Simulation summary

- ZnGa3Al4 (Imm2): PBEsol wavenumber of the lowest-lying optical phonon at the Brillouin zone centre (negative if imaginary) 28.50 cm⁻¹
- SnIrSe4 (C2/m, No. 12), +0.8% biaxial strain in the (100) plane: rVV10 DOS within ~0.2 eV of EF 0.682 states/eV per atom, E_strain 1.234 meV/atom, ⟨σ∥⟩ (tension positive) 1.026 GPa